Computed values

| Compound | Case | Theory | Remark | Dipole moment change per cell upon adsorption (positive end outward = positive) [e Å] | Zero-point energy (ZPE) contribution to the adsorption energy [eV] | ΔS_ads (harmonic, 250 °C, 1 bar) [J/(mol K)] |
|---|---|---|---|---|---|---|
| AlN(0001) with every outermost Al atom capped by NH2 or NH3 in a 3:1 ratio, after MoO2Cl2 reacts at N-H* to give N-MoO2Cl* and HCl | H2 adsorbed, 1.00 nm² cell | r2SCAN+rVV10 | the polar slab has an unscreened field; the precursor's own reaction is doubtful; the reference surface relaxed to a lower form | 0.01 | 0.05 | -69 |
| methylated amorphous SiO2 (a model of SiOCH), with 2.8 Si-CH3 and 1.4 OH per nm², carrying the product of O-H* + Ru(dmbd)(CO)3 → O-Ru(CO)3(dmbd·H)* | H2 adsorbed, 1.45 nm² cell | r2SCAN+rVV10 | one patch of a glass that a learned potential made; the slab may have a lower form | 0.01 | 0.05 | -68 |